DFT results

Ba3Sr (space group Fm-3m), neutral Ba vacancy (next to 8 Ba), 32-atom cell
functional: SCAN
density of states within about 0.4 eV of the Fermi level: 1.404 states/eV per atom

ZrHfC (space group Pmn2$_{1}$), Ta dopant on a Hf site, 1 of 8 replaced
functional: DFT (PBE)
density of states within about 0.4 eV of the Fermi level: 0.594 states/eV per atom

NbVC$_{2}$ (space group C2/m)
functional: DFT (r2SCAN)
density of states within about 0.4 eV of the Fermi level: 0.442 states/eV per atom

Fe$_{2}$CaPAs (space group I4mm)
functional: DFT (LDA)
density of states within about 0.4 eV of the Fermi level: 0.594 states/eV per atom

WNb3 (space group Pmmm), Ta substituting for Nb (site 1 of 3), under -0.8% of biaxial strain in the (100) plane ({110} on the underlying cubic axes), 8.33% Ta
functional: DFT (PBE)
density of states within about 0.4 eV of the Fermi level: 0.969 states/eV per atom

SnZrTe$_{4}$, neutral vacant Sn site in a sheet, supercell of 36 atoms
functional: r2SCAN+D3(BJ)
density of states within about 0.4 eV of the Fermi level: 0.275 states/eV per atom

AlV$_{2}$C MAX phase, Zn dopant on an Al site, doped with 25% zinc
functional: rSCAN
density of states within about 0.4 eV of the Fermi level: 0.539 states/eV per atom

Pt$_{10}$SrBa (space group P6/mmm)
functional: DFT (PBE)
density of states within about 0.4 eV of the Fermi level: 0.744 states/eV per atom
energy of mixing from BaPt5 and SrPt5 in the P6/mmm structure: 3.189 meV/atom

HfNbCN (space group R3m), Zr substituting for Hf, 7.69% Zr
functional: AM05
density of states within about 0.4 eV of the Fermi level: 0.320 states/eV per atom

TiZrN$_{2}$ (space group P4/mmm), neutral vacant Ti site, supercell of 32 atoms
functional: DFT (PBE)
density of states within about 0.4 eV of the Fermi level: 0.416 states/eV per atom

ZnNi$_{4}$Zr (space group F$\bar{4}$3m), neutral antisite Ni on the Zr sublattice, supercell of 24 atoms
functional: DFT (PBEsol)
density of states within about 0.4 eV of the Fermi level: 0.884 states/eV per atom

ZrAl3 (space group Fmmm)
functional: DFT (PBE)
density of states within about 0.4 eV of the Fermi level: 0.286 states/eV per atom

MgHf (space group R-3m), neutral Mg vacancy, 32-atom cell
functional: DFT (r2SCAN)
density of states within about 0.4 eV of the Fermi level: 0.782 states/eV per atom

NbTaHf$_{2}$C$_{4}$ (space group P2/m), neutral antisite Hf on the Nb sublattice, supercell of 32 atoms
functional: SCAN
density of states within about 0.4 eV of the Fermi level: 0.256 states/eV per atom

Al$_{2}$Ba (space group Fd$\bar{3}$m)
functional: optB86b-vdW
density of states within about 0.4 eV of the Fermi level: 0.511 states/eV per atom

Nb$_{3}$Ti (space group Fm$\bar{3}$m)
functional: DFT (PBE)
density of states within about 0.4 eV of the Fermi level: 1.643 states/eV per atom
shear modulus (Hill average): 21.89 GPa
Young's modulus (Hill average): 62.68 GPa
highest zone-centre vibration of the computed cell: 210.6 cm⁻¹
energy of mixing from Nb and Ti in the Im-3m structure: 9.004 meV/atom
experiment: Ti0.25Nb0.75 (alloy, Im-3m): Young's modulus = 104 GPa (298 K, dynamic impact)

Al$_{3}$CuPt (space group P$\bar{3}$m1), neutral Cu self-interstitial, supercell of 30 atoms
functional: LAK
density of states within about 0.4 eV of the Fermi level: 0.206 states/eV per atom

RhCoNiAl3 (space group Immm)
functional: WC
density of states within about 0.4 eV of the Fermi level: 0.509 states/eV per atom
spin polarisation near the Fermi level: 3.88 %
largest spin moment on one atom: 0.514 μB

Ta6AlSiC4 (space group P-6m2), N substituting for C (site 1 of 2), 1 in 16
functional: DFT (r2SCAN)
density of states within about 0.4 eV of the Fermi level: 0.324 states/eV per atom

Al$_{5}$AuW$_{2}$ (space group P4/mmm), Zn dopant on an Au site, 1 of 4 replaced
functional: RPBE
density of states within about 0.4 eV of the Fermi level: 0.254 states/eV per atom

Mo3ReS8 (space group Imm2)
functional: r2SCAN+rVV10
density of states within about 0.4 eV of the Fermi level: 0.228 states/eV per atom

AuPd (space group R$\bar{3}$m), neutral vacant Au site, +0.8% equibiaxial strain in (0001) ∥ cubic {111}, supercell size: 32 atoms
functional: WC
density of states within about 0.4 eV of the Fermi level: 0.683 states/eV per atom

In$_{9}$MgLa$_{2}$ (space group P$\bar{3}$m1), neutral Mg self-interstitial, supercell of 36 atoms
functional: DFT (r2SCAN)
density of states within about 0.4 eV of the Fermi level: 0.473 states/eV per atom

Ti$_{2}$CN (space group P4/mmm), neutral vacant Ti site (next to 2 C and 4 N), supercell of 32 atoms
functional: DFT (LDA)
density of states within about 0.4 eV of the Fermi level: 0.249 states/eV per atom

IrRuO$_{4}$ (space group P$\bar{4}$2$_{1}$m), Sb dopant on an Ir site, 1 of 4 replaced
functional: DFT (r2SCAN)
density of states within about 0.4 eV of the Fermi level: 0.435 states/eV per atom

Mg2PdAg (space group Cmmm), Hg substituting for Ag, under +1.2% of biaxial strain in the (110) plane, 1 in 8
functional: DFT (PBE)
density of states within about 0.4 eV of the Fermi level: 0.347 states/eV per atom

PtPd$_{3}$GeSi$_{3}$ (space group Pm)
functional: RPBE
density of states within about 0.4 eV of the Fermi level: 0.264 states/eV per atom

Ru$_{3}$YB$_{2}$ (space group P6/mmm)
functional: DFT (r2SCAN)
density of states within about 0.4 eV of the Fermi level: 0.646 states/eV per atom

HfTi7Si8 (space group Fmmm), neutral Ti vacancy (site 2 of 4), 32-atom cell
functional: DFT (r2SCAN)
density of states within about 0.4 eV of the Fermi level: 0.557 states/eV per atom

CdI2-type FeBr$_{2}$ (space group P$\bar{3}$m1), Ag dopant on a Fe site, doped with 11.1% silver
functional: vdW-DF
remark: doubtful
density of states within about 0.4 eV of the Fermi level: 0.767 states/eV per atom
spin polarisation near the Fermi level: -96.65 %

Sb (space group C2/m), substitutional Ge dopant, 12.5% Ge-doped, under +0.75% (11$\bar{2}$0) epitaxial strain
functional: DFT (PBE)
remark: doubtful
density of states within about 0.4 eV of the Fermi level: 0.347 states/eV per atom

Co$_{2}$FeAl (space group P4/mmm), Mo dopant on a Fe site, doped with 12.5% molybdenum
functional: DFT (PBEsol)
density of states within about 0.4 eV of the Fermi level: 0.570 states/eV per atom
spin polarisation near the Fermi level: -5.71 %
net spin moment of the cell: 36.02 μB
largest spin moment on one atom: 2.716 μB